Simulation summary

Within r²SCAN+rVV10, Rb2PtHgH6 (space group #164) is found to have an energy above hull of 104 meV/atom, a cohesive energy of 2.57 eV/atom, a density of 4.41 g/cm³ and a formation energy with spin-orbit coupling of -0.311 eV/atom. Fe4CoIr5 (space group #47) was studied in r²SCAN, where its shear modulus equals 113 GPa, its Young's modulus equals 294 GPa, its Poisson ratio equals 0.31, its density equals 15.6 g/cm³, its hydrostatic bulk modulus equals 252 GPa and its universal anisotropy index equals 1.7. Within r²SCAN+rVV10 shifted to the HSE06 gap, SrAg2GeSe4 (space group #31) is found to have a refractive index at long wavelengths of 2.57, an electronic permittivity of 6.63, a refractive index at 589 nm of 2.93, a birefringence at long wavelengths of 0.108, a birefringence at 589 nm of 0.033 and an onset of direct absorption at 1 per μm of 2.01 eV. Sr2CdZn4Sn3 (space group #115) was studied in r²SCAN, where its field gradient Vzz (Sr) equals 2.18 ×10²¹ V/m², its field gradient's asymmetry (Sr) equals 0.78, its quadrupole coupling size (Sr) equals 16.1 MHz, its highest NQR line (Sr) equals 2.55 MHz, its field gradient Vzz (Cd) equals -8.70 ×10²¹ V/m² and its field gradient's asymmetry (Cd) equals 0.00. Within r²SCAN+U, Li2CuPtO4 (space group #10) is found to have an energy above hull of 31 meV/atom, a density of 7.28 g/cm³ and a formation energy with spin-orbit coupling of -1.360 eV/atom. Within r²SCAN, La2CuAg (space group #31) is found to have an electrons per atom (filled shells, Ag 4d) of 9.7 and a band centre from the Fermi level (filled shells, Ag 4d) of -5.50 eV. Within r²SCAN, scheelite-type CsTcO4 (space group I41/a) is found to have a nearest neighbours (Tc–O) of 1.71 Å and a nearest neighbours (Cs–O) of 3.11 Å. Within r²SCAN, Hf6FeSi2 (space group P-62m) is found to have a plasma frequency of 3.05 eV, a rms Fermi velocity of 2.98 ×10⁵ m/s, a resistivity times mean free path of 17.4 ×10⁻¹⁶ Ω m², a lowest plasma frequency of 2.25 eV, a highest plasma frequency of 4.21 eV and a resistivity times mean free path along best axis of 9.93 ×10⁻¹⁶ Ω m². Within r²SCAN, EuYbH2Br2 (space group P4mm) is found to have an electrons per atom (filled shells, Eu 5d) of 1.2, a band centre from the valence band top (filled shells, Eu 5d) of -5.14 eV, an electrons per atom (filled shells, Eu 4f) of 6.9, a band centre from the valence band top (filled shells, Eu 4f) of -0.52 eV, an electrons per atom (filled shells, Yb 5d) of 1.2 and a band centre from the valence band top (filled shells, Yb 5d) of -5.19 eV. Within r²SCAN+rVV10, C6H12N2S2 (space group P21/c) is found to have a distance to the next valence band of 0.12 eV. Ba2TiVS6 (space group C2/m) was studied in r²SCAN, where its band centre from the valence band top (filled shells, S 3p) equals -2.66 eV. Hf4ZnC3 (space group P63/mmc) was studied in r²SCAN, where its wavelength (dip in reflectance) equals 550 nm and its reflectance (dip in reflectance) equals 35 %. Th6Mn23-type Y6Fe23 was studied in r²SCAN, where its unscreened plasma energy of free electrons equals 2.47 eV, its lowest plasmon equals 14.79 eV, its sunlight absorbed by an opaque piece equals 43 %, its daylight through a 10 nm film equals 25 % and its mean interband ε2 from 800 to 2500 nm equals 40. Within r²SCAN, CaTi(BO3)2 (space group #148) is found to have an electron mass (in the ab plane) of 5.5 m_e and an electron mass (along c) of 19 m_e. Within r²SCAN + spin-orbit coupling, Rb2Pt(H2O2)(CN)4 (space group C2/c) is found to have a valence spin splitting of 0.00 meV, a valence spin splitting coefficient α of 0.00 eV Å, a conduction spin splitting of 0.00 meV and a conduction spin splitting coefficient α of 0.00 eV Å. La4Zn2Ga (space group #166) was studied in r²SCAN, where its reflectance (450 nm) equals 63 %, its reflectance (550 nm) equals 57 %, its reflectance (633 nm) equals 60 % and its reflectance (650 nm) equals 61 %. Y4Co4In (space group #12) was studied in r²SCAN, where its volume equals 20.4 Å³ per atom. Within r²SCAN, Au8ZnGa2 (space group #2) is found to have a states at the Fermi level of 0.22 per eV per atom. SrRh6GeAs3 (space group #187) was studied in r²SCAN, where its mean Bader basin volume (Sr) equals 15.9 Å³, its mean Bader basin volume (Rh) equals 16.3 Å³, its mean Bader basin volume (Ge) equals 11.7 Å³ and its mean Bader basin volume (As) equals 16.1 Å³. Within r²SCAN+rVV10, Tl2MnSb2Se6 (space group #12) is found to have an energy of formation of -0.42 eV per atom. Ca2CuO2Br (space group #166) was studied in r²SCAN, where its energy above hull equals 18 meV/atom, its cohesive energy equals 4.83 eV/atom and its density equals 3.73 g/cm³. CsMgI3 (space group P63/mmc) was studied in r²SCAN+rVV10, where its electrons per atom (filled shells, Cs 5p) equals 6.0, its band centre from the valence band top (filled shells, Cs 5p) equals -7.61 eV, its electrons per atom (filled shells, I 5p) equals 5.7 and its band centre from the valence band top (filled shells, I 5p) equals -1.46 eV. Within r²SCAN+rVV10, C15H24Cl2FeN24O8 (space group #146) is found to have a nearest neighbours (C–H) of 1.08 Å, a nearest neighbours (N–N) of 1.31 Å, a nearest neighbours (C–N) of 1.32 Å, a nearest neighbours (O–Cl) of 1.44 Å and a nearest neighbours (Fe–N) of 1.95 Å. Within r²SCAN+rVV10 shifted to the HSE06 gap, Li2InGaSe4 (space group #82) is found to have an onset of direct absorption at 1 per μm of 2.98 eV, a calculated onset above band gap of 0.09 eV, an onset of direct absorption at 10 per μm of 3.62 eV, a direct absorption at 589 nm of 0.00 per μm and an efficiency of an ideal solar cell 0.5 μm thick by direct absorption of 5.0 %.